Computed values

C15 NbCr2 [Fd-3m], +1.5% biaxial strain in the (001) plane by MACE-MPA-0 (machine-learned potential) => total energy per atom referenced to zero strain 4.851 meV per atom, average of the two in-plane principal stresses (tension taken as positive) 3.666 GPa
AlAsGa2P2 [Imm2, no. 44] by DFT-PBEsol => lowest optical-branch frequency at the BZ center (negative for an imaginary mode) 93.25 cm^-1, average lattice thermal conductivity at 300 K 36.32 W m⁻¹ K⁻¹, directionally averaged lattice thermal conductivity at 300 K without isotope scattering 37.13 W m⁻¹ K⁻¹